Calculated properties

## LaAcAl2O6 (Fm-3m), temperature: 300, grain: 20, mass of: Ac, mass: 139.0
Boltzmann equation in r2SCAN, with Ac's mass set to 139 results
share of κ_lat due to interband phonon tunnelling at 300 K (r2SCAN, Boltzmann equation, mass substitution on one element): 7 %
four-phonon scattering fraction for heat-carrying modes at 300 K from the Boltzmann transport equation with r2SCAN and an altered atomic mass for one element: 15 %
phonon MFP at 50% κL accumulation at 300 K from the r2SCAN BTE with the atomic mass of one element modified: 4.7 nm
average lattice thermal conductivity at 300 K for a grain size of 20 nm (BTE, r2SCAN, atomic mass of one element modified): 6.29 W/(m·K)

## AlSnO(BO3) (Pnma), temperature: 300, mass of: Sn, mass: 207.2
Boltzmann equation in r2SCAN, with Sn's mass set to 207.2 results
share of κ_lat due to interband phonon tunnelling at 300 K (r2SCAN, Boltzmann equation, mass substitution on one element): 6 %
four-phonon scattering fraction for heat-carrying modes at 300 K from the Boltzmann transport equation with r2SCAN and an altered atomic mass for one element: 5 %
phonon MFP at 50% κL accumulation at 300 K from the r2SCAN BTE with the atomic mass of one element modified: 65.2 nm

## CaBe2As2 (P-3m1), temperature: 300, grain: 50, mass of: Be, mass: 69.7
Boltzmann equation in r2SCAN+rVV10, with Be's mass set to 69.7 results
share of κ_lat due to interband phonon tunnelling at 300 K (r2SCAN, Boltzmann equation, mass substitution on one element): 1 %
four-phonon scattering fraction for heat-carrying modes at 300 K from the Boltzmann transport equation with r2SCAN and an altered atomic mass for one element: 6 %
phonon MFP at 50% κL accumulation at 300 K from the r2SCAN BTE with the atomic mass of one element modified: 24.2 nm
average lattice thermal conductivity at 300 K for a grain size of 50 nm (BTE, r2SCAN, atomic mass of one element modified): 4.97 W/(m·K)

## PtSiS (Pca2_1), temperature: 300, mass of: Si, mass: 72.6
Boltzmann equation in r2SCAN, with Si's mass set to 72.6 results
share of κ_lat due to interband phonon tunnelling at 300 K (r2SCAN, Boltzmann equation, mass substitution on one element): 0.0 %
four-phonon scattering fraction for heat-carrying modes at 300 K from the Boltzmann transport equation with r2SCAN and an altered atomic mass for one element: 3 %
phonon MFP at 50% κL accumulation at 300 K from the r2SCAN BTE with the atomic mass of one element modified: 173.7 nm

## BeH2 (I-42d), temperature: 300, mass of: Be, mass: 36.0
Boltzmann equation in r2SCAN, with Be's mass set to 36 results
share of κ_lat due to interband phonon tunnelling at 300 K (r2SCAN, Boltzmann equation, mass substitution on one element): 2 %
four-phonon scattering fraction for heat-carrying modes at 300 K from the Boltzmann transport equation with r2SCAN and an altered atomic mass for one element: 25 %
phonon MFP at 50% κL accumulation at 300 K from the r2SCAN BTE with the atomic mass of one element modified: 23.5 nm
lattice thermal conductivity along the a axis at 300 K from the Boltzmann transport equation in r2SCAN with the atomic mass of one element changed: 18.73 W/(m·K)
r2SCAN lattice thermal conductivity κ_lat in the b direction at 300 K from the Boltzmann transport equation with one element's mass altered: 18.73 W/(m·K)
phonon thermal conductivity in the c direction at 300 K from the BTE with r2SCAN force constants and one element assigned a different mass: 17.77 W/(m·K)

## FrUTaO6 (P21), temperature: 300, mass of: Fr, mass: 220.0
Boltzmann equation in r2SCAN, with Fr's mass set to 220 results
share of κ_lat due to interband phonon tunnelling at 300 K (r2SCAN, Boltzmann equation, mass substitution on one element): 43 %
four-phonon scattering fraction for heat-carrying modes at 300 K from the Boltzmann transport equation with r2SCAN and an altered atomic mass for one element: 13 %
phonon MFP at 50% κL accumulation at 300 K from the r2SCAN BTE with the atomic mass of one element modified: 4.4 nm
lattice thermal conductivity along the a axis at 300 K from the Boltzmann transport equation in r2SCAN with the atomic mass of one element changed: 1.44 W/(m·K)
r2SCAN lattice thermal conductivity κ_lat in the b direction at 300 K from the Boltzmann transport equation with one element's mass altered: 1.47 W/(m·K)
phonon thermal conductivity in the c direction at 300 K from the BTE with r2SCAN force constants and one element assigned a different mass: 1.37 W/(m·K)

## Li4TiSiO6 (Cm), temperature: 300, mass of: Si, mass: 72.6
Boltzmann equation in r2SCAN, with Si's mass set to 72.6 results
share of κ_lat due to interband phonon tunnelling at 300 K (r2SCAN, Boltzmann equation, mass substitution on one element): 4 %
four-phonon scattering fraction for heat-carrying modes at 300 K from the Boltzmann transport equation with r2SCAN and an altered atomic mass for one element: 7 %
phonon MFP at 50% κL accumulation at 300 K from the r2SCAN BTE with the atomic mass of one element modified: 35.6 nm

## half-Heusler LiZnAs (F-43m), temperature: 300, grain: 50, mass of: Zn, mass: 9.0
Boltzmann equation in r2SCAN, with Zn's mass set to 9 results
share of κ_lat due to interband phonon tunnelling at 300 K (r2SCAN, Boltzmann equation, mass substitution on one element): 1 %
four-phonon scattering fraction for heat-carrying modes at 300 K from the Boltzmann transport equation with r2SCAN and an altered atomic mass for one element: 10 %
phonon MFP at 50% κL accumulation at 300 K from the r2SCAN BTE with the atomic mass of one element modified: 48.0 nm
average lattice thermal conductivity at 300 K for a grain size of 50 nm (BTE, r2SCAN, atomic mass of one element modified): 8.52 W/(m·K)

## Y2MgCBr4 (P-3m1), temperature: 300, mass of: Mg, mass: 190.0
Boltzmann equation in r2SCAN+rVV10, with Mg's mass set to 190 results
share of κ_lat due to interband phonon tunnelling at 300 K (r2SCAN, Boltzmann equation, mass substitution on one element): 2 %
four-phonon scattering fraction for heat-carrying modes at 300 K from the Boltzmann transport equation with r2SCAN and an altered atomic mass for one element: 6 %
phonon MFP at 50% κL accumulation at 300 K from the r2SCAN BTE with the atomic mass of one element modified: 33.1 nm

## LiZnVO4 (Cmcm), temperature: 300, mass of: Zn, mass: 24.3
Boltzmann equation in r2SCAN, with Zn's mass set to 24.3 results
share of κ_lat due to interband phonon tunnelling at 300 K (r2SCAN, Boltzmann equation, mass substitution on one element): 12 %
four-phonon scattering fraction for heat-carrying modes at 300 K from the Boltzmann transport equation with r2SCAN and an altered atomic mass for one element: 10 %
phonon MFP at 50% κL accumulation at 300 K from the r2SCAN BTE with the atomic mass of one element modified: 12.0 nm
lattice thermal conductivity along the a axis at 300 K from the Boltzmann transport equation in r2SCAN with the atomic mass of one element changed: 5.13 W/(m·K)
r2SCAN lattice thermal conductivity κ_lat in the b direction at 300 K from the Boltzmann transport equation with one element's mass altered: 4.93 W/(m·K)
phonon thermal conductivity in the c direction at 300 K from the BTE with r2SCAN force constants and one element assigned a different mass: 5.26 W/(m·K)

## KBeB3N4 (P-6m2), temperature: 300, mass of: K, mass: 133.0
Boltzmann equation in r2SCAN, with K's mass set to 133 results
share of κ_lat due to interband phonon tunnelling at 300 K (r2SCAN, Boltzmann equation, mass substitution on one element): 1 %
four-phonon scattering fraction for heat-carrying modes at 300 K from the Boltzmann transport equation with r2SCAN and an altered atomic mass for one element: 16 %
phonon MFP at 50% κL accumulation at 300 K from the r2SCAN BTE with the atomic mass of one element modified: 23.8 nm

## GaZrS3 (P3m1), temperature: 300, mass of: Ga, mass: 45.6
Boltzmann equation in r2SCAN+rVV10, with Ga's mass set to 45.6 results
share of κ_lat due to interband phonon tunnelling at 300 K (r2SCAN, Boltzmann equation, mass substitution on one element): 1 %
four-phonon scattering fraction for heat-carrying modes at 300 K from the Boltzmann transport equation with r2SCAN and an altered atomic mass for one element: 9 %
phonon MFP at 50% κL accumulation at 300 K from the r2SCAN BTE with the atomic mass of one element modified: 68.7 nm

## PrSmO2Te (P4/nmm), temperature: 300, mass of: Pr, mass: 227.0
Boltzmann equation in r2SCAN, with Pr's mass set to 227 results
share of κ_lat due to interband phonon tunnelling at 300 K (r2SCAN, Boltzmann equation, mass substitution on one element): 3 %
four-phonon scattering fraction for heat-carrying modes at 300 K from the Boltzmann transport equation with r2SCAN and an altered atomic mass for one element: 12 %
phonon MFP at 50% κL accumulation at 300 K from the r2SCAN BTE with the atomic mass of one element modified: 11.7 nm

## AlRh(BO3)2 (R-3), temperature: 300, grain: 20, mass of: Al, mass: 103.0
Boltzmann equation in r2SCAN, with Al's mass set to 103 results
share of κ_lat due to interband phonon tunnelling at 300 K (r2SCAN, Boltzmann equation, mass substitution on one element): 1 %
four-phonon scattering fraction for heat-carrying modes at 300 K from the Boltzmann transport equation with r2SCAN and an altered atomic mass for one element: 2 %
phonon MFP at 50% κL accumulation at 300 K from the r2SCAN BTE with the atomic mass of one element modified: 124.9 nm
average lattice thermal conductivity at 300 K for a grain size of 20 nm (BTE, r2SCAN, atomic mass of one element modified): 7.62 W/(m·K)